Ni2Os6Dy3B6 (Fmmm, no. 69) was studied in PBE, where its formation enthalpy equals -0.38 eV per atom.